Computed values

Within LDA, ordered GaP$_{0.5}$Sb$_{0.5}$ (space group No. 115) is found to have an enthalpy of formation of -0.20 eV/atom. Within PBE, intermetallic AuCdSn$_2$ (space group No. 187) (uniaxially strained by +2.4% along [11$\bar{2}$0], zero transverse strain) is found to have a nearest-neighbor distance averaged over all atoms of 2.903 Å, a shortest Sn–neighbor distance in the first coordination shell of 2.889 Å and a first-shell Sn bond distance (max.) of 3.164 Å. YNi2P2C (space group I4/mmm) was studied in PET-OMat-S (machine-learned potential), where its volume equals 13.5 Å3/atom. Ag2PbPI (space group P3m1) was studied in LDA, where its enthalpy of formation equals -0.14 eV/atom. ordered Ba$_{0.5}$Sr$_{0.5}$TiO$_3$ (space group No. 8) (shear strain of +3% between the [100] and [010] directions) was studied in r2SCAN, where its nearest-neighbor distance averaged over all atoms equals 2.067 Å, its shortest O–neighbor distance in the first coordination shell equals 1.865 Å and its first-shell O bond distance (max.) equals 2.164 Å. An isolated sheet of Ge1 Se2 (at the lattice parameters of TiSe$_2$) was studied in r2SCAN, where its E$_{vac}$ − E$_{VBM}$ equals 5.78 eV. Within HSE06@PBE, the aluminum indium oxide AlInO$_3$ (space group No. 161) is found to have a calculated bandgap of 4.28 eV. Y2ZrN2S2 (space group P-6m2) was studied in rSCAN (remark: doubtful: it includes the strain energy of another functional's geometry), where its enthalpy of formation equals -1.75 eV/atom. intermetallic Pt$_2$Al$_3$ (space group No. 164) (at 16 gigapascals) was studied in PBE, where its density of states N(E) averaged over approximately E$_F$ ± 0.2 eV equals 0.162 states/eV per atom. the vanadium aluminum oxide V$_2$AlO$_4$ (space group No. 74) was studied in LAK, where its magnetic moment per atom equals 0.71 Bohr magnetons per atom. Within PBE, an isolated sheet of Hf1 S1 Se1 (remark: doubtful) is found to have a nearest-neighbor distance averaged over all atoms of 2.596 Å. Within PBEsol, ordered Hf$_{0.5}$Ti$_{0.5}$VO$_4$ (space group No. 3) is found to have a shortest V–neighbor distance in the first coordination shell of 1.884 Å and a first-shell V bond distance (max.) of 1.970 Å. Within GW (G₀W₀@PBE), H1 Li1 O1 (space group No. 129) ((001) in-plane biaxial strain of -1%) is found to have a calculated E$_g$ (direct) of 7.541 eV. CdCu2O3 (space group P3m1) was studied in SevenNet-l3i5 (machine-learned potential), where its enthalpy of formation equals -0.55 eV/atom. the cesium barium antimonide CsBaSb$_4$ (space group No. 6) ((100) in-plane biaxial strain of -1%) was studied in PBE+D3, where its density of states N(E) averaged over approximately E$_F$ ± 0.2 eV equals 0.286 states/eV per atom. Within PBEsol, ordered Cd$_{0.25}$Zn$_{0.75}$Se (space group No. 215) is found to have a direction-averaged hole mass m$_h$ (harmonic mean) of 0.204 mₑ, a Voigt–Reuss–Hill shear modulus of 23.75 GPa, a polycrystalline Young's modulus (Hill) of 63.05 GPa, an elastic constant C$_{11}$ of 80.41 GPa and an elastic constant C$_{12}$ of 51.18 GPa.